Yttrium on the zirconium site neighboring hafnium on the zirconium site in monoclinic ZrO$_{2}$ [P2$_{1}$/c] (charge +1, spin 1, about C1 symmetry, nucleus: Hf with 7 O at 2.04 to 2.26 Å, part of the defect, 3.83 Å from the atom with the most spin) was studied in hybrid DFT (HSE06) (remark: the isotropic part lacks core polarization), where its ¹⁷⁷Hf Fermi contact hyperfine interaction equals 0.01 MHz and its dipolar ¹⁷⁷Hf hyperfine coupling constant T (A∥ = a$_{iso}$ + 2T) equals 0.04 MHz. Zinc at an interstitial site in beta-Si$_{3}$N$_{4}$ [P6$_{3}$/m] (neutral, 1e20 defects/cm³, averaged over directions) was studied in PBEsol (partly with r²SCAN force constants) + T-matrix and Boltzmann transport (remark: the same calculation in r2SCAN missed its lab check; this method makes the pure crystal's conductivity far too high; rough, as an atom is too loosely held to be harmonic), where its phonon heat conductivity at a temperature of 200 K equals 136 W/(m·K), its phonon heat conductivity at a temperature of 400 K equals 72.7 W/(m·K) and its phonon heat conductivity at a temperature of 600 K equals 49.6 W/(m·K).